Computed values

An O atom (bonded to 1 Ga and 2 Zn; to 1 Ga and 3 Zn without the defect; 3.13 Å from the defect) at an O vacancy holding two H (charge 0; as two H on metals; the missing O was bonded to 2 Ga and 2 Zn; nearest metals Ga at 2.2 Å, Ga at 2.4 Å, Zn at 2.5 Å, Zn at 2.6 Å and Ga at 3.6 Å) in a-GaZnO (Ga:Zn = 2:1) was studied in LAK on r2SCAN geometries (remark: such values missed their lab check; a learned potential made the glass), where its ¹⁷O quadrupolar coupling constant C_Q equals 3.92 MHz.